Computed values

With DFT (PBE), we obtain for H–Si(O)–CH2–Si–Cl dimers at +2% strain a strain and crowding energy E_strain+crowding of 1.14 eV per dimer and an ionization energy (IE) of 4.79 eV.